Calculated properties

| compound | space group | functional | result |
|---|---|---|---|
| SrBi2S4 | R-3m | DFT (r2SCAN) | clamped-ion dielectric permittivity ε(∞) 8.38 |
| Ac<sub>2</sub>O<sub>2</sub>Te | No. 139 | DD-r²SCANH with spin-orbit coupling | theoretical band gap 3.25 eV |